Relaxed structures from a DFT study of Na on Al's site at the threading edge (a-type) dislocation in AlN (P63mc)

They can include metastable forms and reference structures, such as a clean host or a free molecule. Learned potentials proposed many of the starting structures, and made any amorphous part.

The defect in the dipole's cell (Al339N340Na, charge +2, net moment 2 μB), relaxed in r2SCAN:
680
Lattice="26.4386 0 -0.0002 1.6211 26.9622 -0.0001 0 0 9.9566" pbc="T T T"
Al 20.649 13.505 0.012
Al 24.906 16.544 0
Al 16.387 16.582 0.017
Na 20.643 19.562 0.728
N 6.077 8.891 1.848
N 8.92 9.11 1.839
N 22.062 16.301 1.845
N 18.164 19.241 1.805
N 23.187 19.205 1.765
N 15.736 0.243 1.899
N 19.005 0.16 1.894
N 22.266 0.182 1.897
N 25.565 0.307 1.895
N 12.418 0.419 1.897
N 2.443 0.468 1.896
N 5.769 0.631 1.9
N 9.078 0.663 1.905
N 17.417 2.846 1.894
N 20.637 2.814 1.892
N 23.868 2.864 1.893
N 0.696 2.988 1.895
N 14.167 2.961 1.899
N 4.004 3.159 1.899
N 10.845 3.167 1.893
N 7.379 3.368 1.912
N 19.075 5.492 1.89
N 22.229 5.492 1.889
N 15.93 5.574 1.892
N 25.4 5.574 1.891
N 2.156 5.728 1.896
N 12.781 5.733 1.885
N 5.385 5.958 1.905
N 8.54 6.444 1.896
N 17.606 8.229 1.885
N 20.654 8.173 1.884
N 23.708 8.221 1.882
N 14.592 8.376 1.887
N 26.733 8.366 1.881
N 3.254 8.577 1.877
N 11.632 8.554 1.884
N 19.161 10.896 1.881
N 22.146 10.888 1.878
N 16.203 11.047 1.882
N 25.111 11.028 1.876
N 1.601 11.246 1.877
N 13.278 11.256 1.886
N 4.496 11.496 1.869
N 10.438 11.594 1.87
N 7.421 11.687 1.86
N 20.65 13.56 1.884
N 17.731 13.7 1.877
N 23.576 13.674 1.868
N 14.827 13.949 1.887
N 26.483 13.919 1.877
N 2.965 14.142 1.874
N 11.929 14.203 1.878
N 5.92 14.31 1.87
N 8.938 14.326 1.872
N 19.241 16.34 1.867
N 16.386 16.624 1.9
N 24.916 16.581 1.884
N 1.411 16.794 1.875
N 13.459 16.846 1.882
N 4.394 16.951 1.875
N 7.427 17.014 1.876
N 10.463 16.979 1.878
N 26.164 19.424 1.862
N 15.133 19.48 1.87
N 2.771 19.568 1.876
N 12.075 19.614 1.881
N 5.869 19.662 1.88
N 8.978 19.679 1.882
N 20.596 21.714 1.852
N 24.068 21.905 1.914
N 17.156 21.964 1.912
N 27.393 22.108 1.89
N 4.202 22.248 1.889
N 13.852 22.187 1.895
N 7.42 22.323 1.89
N 10.626 22.303 1.892
N 18.965 24.482 1.903
N 22.265 24.45 1.902
N 25.601 24.595 1.897
N 15.626 24.68 1.899
N 2.482 24.767 1.893
N 5.777 24.911 1.894
N 12.308 24.889 1.898
N 9.046 24.972 1.897
Al 24.778 18.382 2.444
Al 15.779 2.047 2.476
Al 19.023 1.967 2.474
Al 22.261 1.988 2.474
Al 25.526 2.101 2.475
Al 12.492 2.197 2.481
Al 2.382 2.258 2.476
Al 5.721 2.438 2.476
Al 9.073 2.49 2.48
Al 17.485 4.644 2.479
Al 20.652 4.611 2.477
Al 23.832 4.659 2.477
Al 0.595 4.778 2.478
Al 14.334 4.752 2.485
Al 3.83 4.947 2.477
Al 7.16 5.191 2.475
Al 19.115 7.283 2.482
Al 22.195 7.283 2.48
Al 16.056 7.369 2.485
Al 25.266 7.366 2.48
Al 1.855 7.515 2.48
Al 13.041 7.523 2.492
Al 4.805 7.718 2.477
Al 10.034 7.784 2.485
Al 7.567 8.048 2.458
Al 17.642 10.016 2.485
Al 20.653 9.954 2.483
Al 23.668 10.006 2.481
Al 14.676 10.175 2.485
Al 26.643 10.16 2.478
Al 3.134 10.377 2.476
Al 11.736 10.391 2.479
Al 6.017 10.653 2.477
Al 8.903 10.805 2.481
Al 19.152 12.664 2.491
Al 22.146 12.655 2.486
Al 16.207 12.835 2.484
Al 25.101 12.811 2.476
Al 1.577 13.045 2.475
Al 13.293 13.069 2.481
Al 4.491 13.278 2.475
Al 7.429 13.437 2.479
Al 10.404 13.357 2.482
Al 20.643 15.308 2.493
Al 23.576 15.433 2.478
Al 17.723 15.464 2.491
Al 26.461 15.713 2.478
Al 14.84 15.751 2.489
Al 2.951 15.931 2.474
Al 11.922 15.984 2.481
Al 5.924 16.083 2.476
Al 8.935 16.101 2.478
Al 16.524 18.43 2.46
Al 1.301 18.584 2.467
Al 13.553 18.635 2.474
Al 4.345 18.734 2.47
Al 7.426 18.796 2.473
Al 10.505 18.763 2.474
Al 22.487 20.882 2.516
Al 18.733 20.971 2.502
Al 25.819 21.19 2.465
Al 2.622 21.349 2.467
Al 15.419 21.253 2.472
Al 5.828 21.448 2.47
Al 12.199 21.399 2.472
Al 9.013 21.465 2.472
Al 20.613 23.572 2.458
Al 23.976 23.707 2.47
Al 17.246 23.77 2.47
Al 27.306 23.892 2.47
Al 4.16 24.036 2.471
Al 13.918 23.981 2.472
Al 7.419 24.116 2.472
Al 10.655 24.097 2.473
Al 18.984 26.31 2.472
Al 22.259 26.278 2.471
Al 25.564 26.395 2.472
Al 15.667 26.48 2.474
Al 2.439 26.556 2.473
Al 5.754 26.708 2.473
Al 12.323 26.693 2.473
Al 9.046 26.778 2.473
Al 11.322 4.81 2.572
Al 19.235 18.007 2.648
Al 22.096 17.984 2.555
N 20.694 19.128 2.867
N 7.533 8.023 4.325
N 8.895 10.775 4.336
N 24.793 18.365 4.345
N 19.02 1.985 4.383
N 22.261 2.009 4.381
N 15.771 2.072 4.385
N 25.527 2.128 4.381
N 12.471 2.249 4.388
N 2.384 2.289 4.385
N 5.726 2.472 4.394
N 9.08 2.529 4.401
N 20.651 4.622 4.378
N 17.483 4.654 4.379
N 23.83 4.673 4.377
N 0.59 4.794 4.379
N 14.318 4.771 4.382
N 11.188 4.933 4.356
N 3.821 4.963 4.384
N 7.149 5.204 4.396
N 19.113 7.282 4.373
N 22.193 7.284 4.372
N 16.053 7.361 4.375
N 25.263 7.362 4.37
N 1.846 7.503 4.367
N 13.044 7.506 4.371
N 4.787 7.694 4.361
N 10.057 7.69 4.374
N 20.65 9.947 4.37
N 17.631 10.001 4.372
N 23.674 9.995 4.367
N 14.659 10.15 4.372
N 26.654 10.14 4.366
N 3.144 10.352 4.365
N 11.722 10.354 4.378
N 6.019 10.633 4.35
N 19.138 12.644 4.372
N 22.152 12.64 4.367
N 16.177 12.798 4.371
N 25.121 12.784 4.362
N 1.593 13.021 4.365
N 13.272 13.04 4.375
N 4.504 13.258 4.36
N 10.387 13.332 4.36
N 7.432 13.418 4.354
N 20.631 15.273 4.363
N 17.676 15.402 4.367
N 23.598 15.39 4.354
N 14.822 15.727 4.377
N 26.47 15.693 4.364
N 2.961 15.914 4.364
N 11.907 15.965 4.368
N 5.93 16.072 4.362
N 8.93 16.089 4.364
N 22.144 17.89 4.388
N 16.461 18.418 4.355
N 1.309 18.575 4.366
N 13.528 18.627 4.372
N 4.349 18.732 4.369
N 7.425 18.796 4.37
N 10.498 18.76 4.371
N 18.74 20.952 4.443
N 25.81 21.196 4.392
N 15.425 21.261 4.397
N 2.618 21.362 4.381
N 12.203 21.411 4.384
N 5.828 21.461 4.378
N 9.015 21.478 4.379
N 20.608 23.585 4.385
N 23.976 23.742 4.386
N 17.243 23.797 4.387
N 27.305 23.92 4.384
N 13.916 24.009 4.388
N 4.162 24.063 4.383
N 7.423 24.14 4.383
N 10.656 24.119 4.384
N 18.977 26.331 4.386
N 22.258 26.298 4.385
N 25.566 26.426 4.383
N 15.659 26.515 4.387
N 2.442 26.589 4.384
N 5.759 26.74 4.387
N 12.321 26.727 4.391
N 9.049 26.807 4.389
N 19.094 17.895 4.47
N 22.499 20.918 4.452
Al 20.621 18.837 4.784
Al 8.484 6.501 4.943
Al 19.007 0.186 4.961
Al 22.274 0.213 4.959
Al 15.732 0.273 4.96
Al 25.57 0.339 4.961
Al 2.444 0.498 4.962
Al 12.41 0.454 4.96
Al 5.767 0.654 4.961
Al 9.071 0.681 4.961
Al 20.641 2.832 4.962
Al 17.421 2.863 4.962
Al 23.87 2.885 4.96
Al 0.693 3.01 4.96
Al 14.17 2.981 4.957
Al 3.994 3.178 4.96
Al 10.837 3.217 4.954
Al 7.367 3.382 4.96
Al 19.079 5.497 4.964
Al 22.229 5.5 4.962
Al 15.937 5.576 4.963
Al 25.393 5.58 4.96
Al 2.139 5.73 4.957
Al 12.768 5.731 4.95
Al 5.349 5.956 4.95
Al 17.606 8.219 4.97
Al 20.654 8.166 4.968
Al 23.708 8.213 4.966
Al 14.595 8.364 4.971
Al 26.729 8.352 4.964
Al 11.63 8.538 4.97
Al 3.242 8.56 4.965
Al 6.064 8.882 4.962
Al 8.902 9.075 4.964
Al 19.154 10.873 4.976
Al 22.152 10.867 4.973
Al 16.186 11.017 4.974
Al 25.125 11.002 4.968
Al 1.611 11.223 4.964
Al 13.265 11.234 4.97
Al 4.503 11.481 4.964
Al 10.414 11.57 4.971
Al 7.422 11.67 4.966
Al 20.646 13.518 4.978
Al 17.693 13.645 4.984
Al 23.603 13.629 4.976
Al 14.803 13.919 4.97
Al 26.503 13.892 4.963
Al 2.981 14.123 4.964
Al 11.905 14.18 4.971
Al 5.929 14.298 4.965
Al 8.93 14.316 4.966
Al 19.182 16.189 5.04
Al 22.086 16.177 5.012
Al 16.362 16.597 4.96
Al 24.933 16.555 4.951
Al 1.427 16.777 4.965
Al 13.435 16.829 4.972
Al 4.403 16.942 4.966
Al 7.426 17.01 4.966
Al 10.452 16.971 4.968
Al 23.262 19.202 5.037
Al 26.183 19.416 4.971
Al 15.082 19.474 4.978
Al 2.779 19.571 4.967
Al 12.055 19.616 4.971
Al 5.87 19.667 4.966
Al 8.972 19.684 4.967
Al 20.598 21.794 5.033
Al 17.129 22.011 4.983
Al 24.103 21.962 4.982
Al 27.4 22.135 4.969
Al 13.84 22.212 4.971
Al 4.204 22.269 4.965
Al 7.42 22.34 4.964
Al 10.621 22.32 4.966
Al 18.951 24.521 4.957
Al 22.28 24.489 4.957
Al 25.611 24.636 4.964
Al 15.615 24.716 4.965
Al 2.487 24.799 4.964
Al 5.779 24.937 4.963
Al 12.299 24.913 4.964
Al 9.043 24.992 4.963
Al 17.997 19.225 5.057
N 20.66 19.056 6.578
N 6.077 8.89 6.827
N 8.92 9.11 6.817
N 4.496 11.496 6.847
N 10.437 11.594 6.848
N 7.421 11.686 6.838
N 20.65 13.553 6.849
N 5.921 14.31 6.848
N 24.929 16.568 6.841
N 19.005 0.167 6.875
N 22.271 0.191 6.872
N 15.731 0.252 6.875
N 25.567 0.309 6.873
N 12.416 0.422 6.875
N 2.443 0.468 6.874
N 5.769 0.631 6.879
N 9.078 0.664 6.884
N 17.416 2.849 6.873
N 20.638 2.817 6.87
N 23.87 2.867 6.87
N 0.697 2.989 6.873
N 14.165 2.964 6.877
N 4.004 3.159 6.878
N 10.844 3.168 6.872
N 7.379 3.368 6.89
N 19.074 5.492 6.868
N 22.229 5.493 6.867
N 15.929 5.575 6.87
N 25.4 5.574 6.869
N 2.157 5.728 6.874
N 12.78 5.733 6.863
N 5.385 5.958 6.884
N 8.54 6.444 6.875
N 17.605 8.229 6.864
N 20.654 8.172 6.862
N 23.708 8.221 6.86
N 14.591 8.375 6.866
N 26.733 8.365 6.86
N 3.254 8.577 6.855
N 11.631 8.553 6.862
N 19.16 10.894 6.859
N 22.147 10.886 6.856
N 16.201 11.043 6.864
N 25.112 11.026 6.856
N 1.602 11.243 6.855
N 13.276 11.254 6.864
N 17.722 13.695 6.868
N 23.581 13.672 6.857
N 14.822 13.943 6.864
N 26.487 13.913 6.854
N 2.967 14.14 6.852
N 11.927 14.201 6.856
N 8.937 14.326 6.851
N 19.226 16.291 6.889
N 22.071 16.275 6.863
N 16.371 16.614 6.857
N 1.418 16.792 6.854
N 13.449 16.845 6.861
N 4.396 16.951 6.853
N 7.426 17.014 6.855
N 10.46 16.979 6.857
N 23.284 19.222 6.913
N 18.003 19.271 6.934
N 26.181 19.413 6.862
N 15.098 19.471 6.873
N 2.778 19.568 6.86
N 12.062 19.615 6.866
N 5.869 19.662 6.861
N 8.975 19.679 6.862
N 20.597 21.822 6.924
N 24.076 21.928 6.882
N 17.151 21.987 6.884
N 27.39 22.106 6.873
N 4.201 22.248 6.868
N 13.852 22.187 6.878
N 7.42 22.324 6.869
N 10.625 22.304 6.871
N 18.954 24.511 6.874
N 22.275 24.477 6.873
N 25.603 24.602 6.876
N 15.624 24.686 6.878
N 2.482 24.767 6.873
N 5.777 24.912 6.873
N 12.307 24.889 6.877
N 9.046 24.973 6.875
Al 19.349 18.091 7.34
Al 21.939 18.059 7.346
Al 7.567 8.047 7.437
Al 26.464 15.708 7.447
Al 22.436 20.922 7.397
Al 18.772 20.984 7.416
Al 15.43 21.247 7.447
Al 25.805 21.183 7.442
Al 2.62 21.349 7.448
Al 5.828 21.448 7.45
Al 20.611 23.652 7.431
Al 18.976 26.327 7.448
Al 22.267 26.294 7.447
Al 19.023 1.973 7.453
Al 22.264 1.994 7.452
Al 15.776 2.053 7.454
Al 25.527 2.102 7.453
Al 12.491 2.199 7.46
Al 2.382 2.259 7.454
Al 5.721 2.439 7.454
Al 9.073 2.49 7.459
Al 17.485 4.645 7.458
Al 20.652 4.613 7.455
Al 23.832 4.661 7.455
Al 0.595 4.779 7.456
Al 14.333 4.754 7.464
Al 3.83 4.947 7.456
Al 7.16 5.191 7.454
Al 19.115 7.284 7.46
Al 22.195 7.284 7.458
Al 16.056 7.369 7.463
Al 25.266 7.366 7.458
Al 1.856 7.515 7.459
Al 13.04 7.523 7.471
Al 4.805 7.718 7.456
Al 10.034 7.784 7.466
Al 17.641 10.015 7.464
Al 20.653 9.954 7.462
Al 23.669 10.005 7.459
Al 14.674 10.174 7.465
Al 26.644 10.16 7.457
Al 3.135 10.376 7.454
Al 11.735 10.391 7.457
Al 6.017 10.653 7.455
Al 8.903 10.805 7.46
Al 19.153 12.663 7.467
Al 22.145 12.654 7.462
Al 16.202 12.832 7.466
Al 25.103 12.81 7.458
Al 1.579 13.042 7.452
Al 13.29 13.066 7.457
Al 4.492 13.277 7.453
Al 7.429 13.437 7.458
Al 10.402 13.356 7.461
Al 20.644 15.29 7.487
Al 23.584 15.442 7.462
Al 17.709 15.469 7.48
Al 14.835 15.745 7.454
Al 2.954 15.929 7.452
Al 11.917 15.982 7.459
Al 5.925 16.083 7.454
Al 8.933 16.1 7.457
Al 24.798 18.342 7.456
Al 16.484 18.395 7.474
Al 1.309 18.58 7.452
Al 13.535 18.632 7.459
Al 4.348 18.733 7.452
Al 7.424 18.796 7.453
Al 10.499 18.762 7.456
Al 12.2 21.4 7.452
Al 9.012 21.466 7.451
Al 23.976 23.719 7.45
Al 17.247 23.781 7.45
Al 27.304 23.892 7.45
Al 4.159 24.036 7.45
Al 13.919 23.981 7.452
Al 7.419 24.117 7.451
Al 10.655 24.097 7.452
Al 25.566 26.4 7.451
Al 15.665 26.485 7.452
Al 2.439 26.556 7.452
Al 5.754 26.708 7.451
Al 12.323 26.694 7.452
Al 9.046 26.778 7.452
Al 11.321 4.811 7.553
N 11.188 4.934 9.336
N 25.263 7.364 9.348
N 1.845 7.505 9.345
N 4.786 7.695 9.34
N 7.532 8.024 9.303
N 20.651 9.948 9.349
N 17.631 10.004 9.35
N 23.674 9.997 9.345
N 26.649 10.147 9.345
N 3.142 10.354 9.344
N 6.019 10.633 9.329
N 8.896 10.776 9.314
N 19.142 12.645 9.349
N 22.151 12.637 9.344
N 25.105 12.805 9.344
N 1.587 13.024 9.344
N 4.501 13.26 9.339
N 10.39 13.333 9.339
N 7.433 13.419 9.332
N 20.639 15.232 9.349
N 23.547 15.451 9.341
N 26.444 15.698 9.343
N 2.949 15.916 9.344
N 11.921 15.968 9.348
N 5.927 16.073 9.341
N 8.935 16.09 9.343
N 19.784 18.015 9.251
N 21.501 17.994 9.253
N 24.622 18.323 9.34
N 19.021 1.991 9.361
N 22.264 2.014 9.36
N 15.768 2.078 9.364
N 25.528 2.127 9.36
N 12.471 2.249 9.367
N 2.383 2.288 9.363
N 5.726 2.471 9.373
N 9.08 2.527 9.38
N 20.651 4.624 9.356
N 17.482 4.656 9.358
N 23.831 4.675 9.356
N 0.591 4.794 9.357
N 14.318 4.773 9.36
N 3.821 4.963 9.362
N 7.149 5.204 9.374
N 19.112 7.284 9.352
N 22.194 7.285 9.35
N 16.053 7.363 9.353
N 13.046 7.51 9.35
N 10.059 7.693 9.353
N 14.665 10.159 9.352
N 11.725 10.356 9.356
N 16.197 12.825 9.353
N 13.279 13.043 9.354
N 17.742 15.48 9.361
N 14.851 15.733 9.353
N 16.658 18.374 9.366
N 1.246 18.571 9.351
N 13.599 18.621 9.358
N 4.33 18.731 9.35
N 7.426 18.796 9.35
N 10.52 18.759 9.353
N 18.809 21.006 9.364
N 22.414 20.964 9.352
N 15.461 21.249 9.369
N 25.773 21.185 9.365
N 2.606 21.357 9.359
N 12.216 21.405 9.362
N 5.826 21.459 9.357
N 9.019 21.475 9.358
N 20.609 23.688 9.358
N 23.967 23.741 9.371
N 17.251 23.799 9.372
N 27.298 23.912 9.363
N 13.923 24.001 9.367
N 4.16 24.059 9.361
N 7.423 24.137 9.362
N 10.659 24.115 9.363
N 18.97 26.349 9.366
N 22.266 26.317 9.364
N 25.565 26.425 9.363
N 15.659 26.515 9.366
N 2.441 26.585 9.362
N 5.759 26.738 9.365
N 12.322 26.724 9.369
N 9.049 26.805 9.368
Al 19.007 0.194 9.938
Al 22.277 0.22 9.94
Al 15.728 0.28 9.94
Al 25.57 0.338 9.94
Al 2.443 0.496 9.94
Al 12.41 0.454 9.939
Al 5.767 0.652 9.939
Al 9.072 0.679 9.939
Al 20.642 2.835 9.94
Al 17.42 2.866 9.94
Al 23.872 2.888 9.939
Al 0.693 3.01 9.939
Al 14.169 2.983 9.936
Al 3.994 3.178 9.938
Al 10.838 3.218 9.932
Al 7.367 3.382 9.938
Al 19.079 5.498 9.942
Al 22.229 5.501 9.941
Al 15.936 5.578 9.941
Al 25.394 5.582 9.938
Al 2.138 5.731 9.935
Al 12.768 5.734 9.928
Al 5.349 5.956 9.929
Al 8.485 6.502 9.921
Al 17.606 8.222 9.948
Al 20.654 8.167 9.946
Al 23.709 8.214 9.944
Al 14.597 8.369 9.949
Al 26.727 8.356 9.942
Al 11.631 8.539 9.948
Al 3.241 8.561 9.944
Al 6.064 8.881 9.94
Al 8.902 9.075 9.942
Al 25.119 11.013 9.945
Al 1.61 11.225 9.943
Al 13.266 11.236 9.95
Al 4.502 11.482 9.943
Al 10.415 11.571 9.949
Al 7.422 11.671 9.945
Al 23.58 13.658 9.946
Al 26.498 13.895 9.944
Al 2.978 14.124 9.943
Al 11.908 14.181 9.95
Al 5.928 14.298 9.944
Al 8.931 14.317 9.945
Al 22.013 16.259 9.94
Al 1.409 16.775 9.945
Al 4.396 16.941 9.945
Al 7.426 17.009 9.945
Al 10.46 16.97 9.948
Al 18.251 19.24 9.873
Al 23.039 19.21 9.851
Al 26.087 19.402 9.938
Al 15.187 19.46 9.946
Al 2.747 19.565 9.944
Al 12.092 19.61 9.947
Al 5.863 19.665 9.944
Al 8.982 19.681 9.945
Al 20.606 21.9 9.86
Al 24.061 21.945 9.948
Al 17.165 21.999 9.947
Al 27.382 22.122 9.942
Al 13.858 22.198 9.944
Al 4.198 22.264 9.942
Al 7.42 22.337 9.942
Al 10.628 22.314 9.943
Al 18.946 24.548 9.943
Al 22.286 24.517 9.942
Al 25.607 24.632 9.942
Al 15.619 24.713 9.943
Al 2.483 24.794 9.942
Al 5.778 24.934 9.941
Al 12.303 24.908 9.942
Al 9.045 24.989 9.941
Al 19.154 10.875 9.953
Al 22.153 10.868 9.951
Al 16.194 11.032 9.951
Al 17.723 13.681 9.955
Al 14.809 13.923 9.952
Al 19.283 16.285 9.955
Al 13.454 16.824 9.953
